Calculated properties

crystal	symmetry	system	functional	density of electronic states g(E) within roughly 0.4 eV on either side of the Fermi level [states/eV per atom]
Ni6AuZn5 intermetallic	P2/m	neutral vacant zinc site (next to 2 Au, 8 Ni and 2 Zn), 24-atom cell	LDA	0.626